Calculated properties

[HSE06 on r²SCAN geometries] interstitial Cu in amorphous Zn2SiO4, charge -1, Fermi level at the gap centre, ⟨lowest-energy site⟩ averaged over the simulation cells (remark: not checked against measurements; a learned potential made the glass): dissolution energy with respect to a free Cu atom = 0.04 eV
[r2SCAN] amorphous InGaZnO4 with a low mass density of 5.53 g cm⁻³, O atom (neighbours Ga at 1.81 Å (which has 3 O), Zn at 1.96 Å (4 O), In at 2.07 Å (5 O); 2.7 Å from the defect) at an O vacancy (charge +1; the missing O was bonded to 2 In, 1 Ga and 1 Zn; nearest metals Zn at 1.7 Å, Ga at 1.9 Å, In at 2.3 Å, In at 2.7 Å and Zn at 3.8 Å) (remark: a learned potential made the glass; this form is never the stable one in HSE06): local s spin magnetization inside the PAW sphere = 0.003 electrons, α minus β p-electron population in the atom's PAW sphere = 0.067 electrons
[a collision-limit estimate on ωB97M(2)//PBE0-D3(BJ)] gas-phase reaction Rh(acnac)3 → Rh(acnac)2 + acnac, acnac: 4-methylamino-3-penten-2-onato (remark: not checked against measurements): upper-bound log10 k(p→∞) at 200 °C, with k in s⁻¹ = -11.8, upper-bound log10 k(p→∞) at 300 °C, with k in s⁻¹ = -5.9, upper-bound log10 k(p→∞) at 400 °C, with k in s⁻¹ = -1.7
[scalar-relativistic PBE0] free pair of neutral cobalt and lead atoms, collision treated classically, repulsive wall only, lowest state found, as a function of relative translational energy (remark: not checked against measurements): diffusion cross section at 100 eV = 4.75 Å², diffusion cross section at 300 eV = 3.01 Å², diffusion cross section at 1000 eV = 1.68 Å², diffusion cross section at 3000 eV = 0.930 Å²
[B2GP-PLYP-D3(BJ)//ωB97X-D3(BJ)] gaseous WI2, name: tungsten diiodide: triplet–quintet electronic energy gap, E(triplet) − E(quintet) = 0.45 eV
[r²SCAN+rVV10//PBE0-D3(BJ)] gas-phase reaction AlHI2 → AlI2 + H (remark: not checked against measurements): reaction enthalpy ΔrH at T = 298 K = 316.3 kJ mol⁻¹
[transition-state theory on optB88-vdW//r²SCAN+rVV10] methylated amorphous SiO2 with 2.8 Si-CH3/nm² and 1.4 OH/nm² (model of SiOCH), reaction O-H* + TiBr4 → O-TiBr3* + HBr at a full inhibitor layer of (dimethylamino)trimethylsilane (bound by SiMe3(NMe2) + H* → SiC3H9* + C2H7N; 0.7 per nm²), 1.45 nm² surface unit cell, gas-phase pressure of 10 Pa (remark: not checked against measurements; one patch of a glass that a learned potential made; the slab may have a lower form; with estimated vibrations): common logarithm of the net per-site reaction rate in s⁻¹ at 250 °C, competition from other reactions ignored = -2.9, common logarithm of the net per-site reaction rate in s⁻¹ at 400 °C, competition from other reactions ignored = -2.3, common logarithm of the net per-site reaction rate in s⁻¹ at 550 °C, competition from other reactions ignored = -1.8
[r2SCAN] amorphous oxide with a metal composition of In:Ga:Zn = 1:4:1, Ga atom (with a share of the trapped electrons; neighbours O at 1.90, 1.91 and 1.98 Å; nearest metal Ga at 2.67 Å; 1.31 Å from the defect) at an O vacancy (charge 0; the missing O was bonded to 1 In and 2 Ga; nearest metals Ga at 1.3 Å, Ga at 1.7 Å, In at 2.5 Å, Ga at 3.1 Å and Ga at 3.4 Å) (remark: not checked against measurements; a learned potential made the glass; with the core hole its sign may differ): ΔEB(Ga 1s, initial state) with respect to the pristine-film Ga average = 0.37 eV, Ga 1s binding energy shift in the initial-state approximation, relative to the same atom without the defect = 0.17 eV
[ωB97M-V//ωB97X-D3(BJ)] gas-phase reaction SiCl(CH3)3 + SiH(NH2)3 → SiH(CH3)3 + SiCl(NH2)3, second reactant: a molecular model of a hydride on nitride; surface modeled: silicon nitride (remark: not checked against measurements): enthalpy change of the reaction at 298 K = -1.6 kJ mol⁻¹, Gibbs free energy of reaction at 100 °C and 1 bar = -1.7 kJ mol⁻¹, Gibbs free energy of reaction at 200 °C and 1 bar = -1.8 kJ mol⁻¹, Gibbs free energy of reaction at 300 °C and 1 bar = -1.8 kJ mol⁻¹, Gibbs free energy of reaction at 400 °C and 1 bar = -1.8 kJ mol⁻¹
[RPBE ΔSCF on r²SCAN+rVV10 geometries] bare RuAl(110), F atom (bonded to C; one of 6 alike) of intact adsorbed hexafluorobutadiene, coverage 1.00 per nm² (remark: its lab check passed, but had no case like this; at best metastable, as a reacted form is lower): binding energy of the F 1s photoemission line (zero at the Fermi level, calibrated using one measured line) = 685.92 eV
[harmonic transition-state theory on RPBE//rev-vdW-DF2] the reaction AlHCl* → AlH* + Cl* on Ir(111) (remark: the barrier may be far too high, as the path may not begin at the reactant's lowest pose): 300 °C reverse rate constant per site at unit coverages, log10(k/s⁻¹) = 11.3
[rev-vdW-DF2] c-[CCHCHCHCH]* + O* → c-[CCCHCHCH]* + OH* on Mo(111): breaking C-H bond distance at the TS = 1.35 Å, H–O distance in the transition state, forming bond = 1.35 Å, magnitude of the imaginary vibrational wavenumber at the saddle point, slab kept rigid = 1315 cm-1, q_Bader(ads) at the TS = -2.05 e, ZPE correction to the forward barrier = -0.14 eV
[r²SCAN-D4//rev-vdW-DF2] solid Ni(C5H5)2, molecular crystal, space group P21/c, 2 formula units per primitive cell, an ordered model of a disordered crystal (remark: the same calculation in rev-vdW-DF2 missed its lab check on differences between like compounds; melting and decomposition are ignored; this method overstates metal-organics' vapor pressures, on average over tenfold): decimal logarithm of the saturated vapour pressure in Pa at 0 °C = 1.0, decimal logarithm of the saturated vapour pressure in Pa at 25 °C = 2.1, decimal logarithm of the saturated vapour pressure in Pa at 50 °C = 3.1, decimal logarithm of the saturated vapour pressure in Pa at 100 °C = 4.6, sublimation point at 1 Torr = 299 K
[r²SCAN + spin-orbit coupling] cubic intermetallic Li3Pd (space group Fm-3m, No. 225), cell and coordinates from the r²SCAN meta-GGA: resistivity–mean free path product, constant-λ approximation = 13.2 ×10⁻¹⁶ Ω m²
[transition-state theory on ωB97M-V//PBE0-D3(BJ)] the gas-phase reaction WCp2H2 + HF → WCpH2F + CpH (remark: not checked against measurements; the barrier from the reactants' complex may be much higher): lg(k′/s⁻¹) at 200 °C and 100 Pa coreactant partial pressure, pseudo-first-order = -14.4, lg(k′/s⁻¹) at 300 °C and 100 Pa coreactant partial pressure, pseudo-first-order = -11.4, lg(k′/s⁻¹) at 400 °C and 100 Pa coreactant partial pressure, pseudo-first-order = -9.2
[r²SCAN+rVV10] a-SiBCN containing 8 at.% H (Si28B24N54C8H10 cell), reaction B-C + HF → B-F + H-C of one molecule with one B-C bond, at one 1.78 Å bond taken as typical, where the attacked boron bonds to 3 N and 1 C and the departing carbon to 3 B and 1 Si, making angles of 81°, 94° and 122° with the bond (remark: this method missed its lab check on reaction energies; the glass is a bond-switching model; this glass's gap and easiest reactions may be those of defects; the molecule splits at another bond first): free energy change of the reaction at 25 °C with every gaseous species at 1 bar = 0.45 eV, free energy change of the reaction at 400 °C with every gaseous species at 1 bar = 1.07 eV, free energy change of the reaction at 900 °C with every gaseous species at 1 bar = 1.90 eV